Calculations on the reaction Hf-N + H2O → Hf-OH + H-N of one molecule with one Hf-N bond in vitreous Hf₂Si₂O₅N₂ (at one 2.12 Å bond picked as typical, with the attacked Hf bonded to 3 O and 2 N, and the leaving N to 1 Si and 2 Hf at angles of 99° and 135° to the bond, before the molecule comes) with r²SCAN+rVV10 (remark: a learned potential made the glass) yield a net Bader charge of the hafnium atom under attack of 2.54 e and a Bader charge on the leaving N atom of -1.91 e.

Calculations on the reaction Hf-O + NH3 → Hf-NH2 + H-O of one molecule with one Hf-O bond in amorphous HfO2 (at one 3.55 Å bond picked for a low transition state, with the attacked Hf bonded to 6 O, and the leaving O to 3 Hf at angles of 85°, 95° and 126° to the bond, at the transition state) with r²SCAN+rVV10 (remark: a learned potential made the glass; other bonds change too; the attacked bond doesn't fully break) yield a net Bader charge of the hafnium atom under attack of 2.63 e, a Bader charge on the leaving O atom of -1.34 e, an atoms-in-molecules (AIM) net charge of the molecule's nitrogen of -1.45 e and a Bader charge on the transferred H atom of 0.53 e.

Calculations on the reaction Hf-O + HCl → Hf-Cl + H-O of one molecule with one Hf-O bond in amorphous HfSiO4 (at one 2 Å bond picked for a low transition state, with the attacked Hf bonded to 6 O, and the leaving O to 1 Si and 1 Hf at an angle of 164° to the bond, before the molecule comes) with r²SCAN+rVV10 (remark: a learned potential made the glass) yield a net Bader charge of the hafnium atom under attack of 2.65 e and a Bader charge on the leaving O atom of -1.49 e.

Calculations on the reaction Hf-O + H2O → Hf-OH + H-O of one molecule with one Hf-O bond in amorphous HfAl2O5 (at one 3.89 Å bond picked for a low transition state and for a low product, with the attacked Hf bonded to 6 O, and the leaving O to 1 Al and 2 Hf at angles of 64°, 67° and 134° to the bond, in the product) with r²SCAN+rVV10 (remark: a learned potential made the glass; other bonds change too; the molecule falls apart with next to no barrier; the attacked bond doesn't fully break) yield a net Bader charge of the hafnium atom under attack of 2.64 e, a Bader charge on the leaving O atom of -1.45 e, an atoms-in-molecules (AIM) net charge of the molecule's oxygen of -1.34 e and a Bader charge on the transferred H atom of 0.66 e.